First-principles data

Compound	Case	Functional	Remark	Result
(0001) face of ruthenium with 25% of its hcp hollows filled by oxygen in a 2×2 superstructure	C atom (bonded to 2 H, and to 3 Ru of the surface) of intact adsorbed CH2, surface concentration Γ = 0.99 nm⁻²	RPBE ΔSCF on r2SCAN+rVV10 geometries	-	Fermi-referenced C 1s XPS binding energy calibrated to a single measured peak 283.58 eV
dehydrated amorphous SiO2 with strained, exposed Si sites and 1.4 free OH/nm²	C atom (bonded to 3 H and C; 1.8 Å below the adsorbate-free surface's top heavy atom) of intact adsorbed Hf(MeCp)2Me(OMe), surface concentration Γ = 0.69 nm⁻²	r2SCAN ΔSCF on r2SCAN+rVV10 geometries	its lab check passed, but had no case like this; one small patch, and a learned potential made the glass; the surface is metastable, as it has a lower form	BE(C 1s) relative to E_vac of the surface prior to adsorption (single-line experimental calibration) 289.82 eV
hydroxylated α-Al2O3(0001), with 15.3 bridging OH per nm²	C atom (in C13H17HfO; bonded to 3 H and O) of the adsorbed product of the step O-H* + Hf(MeCp)2Me(OMe) → O-Hf(MeCp)2(OMe)* + CH4, coverage 0.73 per nm²	HSE06 ΔSCF on r2SCAN+rVV10 geometries	its lab check passed, but had no case like this; the product may have lower forms	BE(C 1s) relative to E_vac of the surface prior to adsorption (single-line experimental calibration) 290.52 eV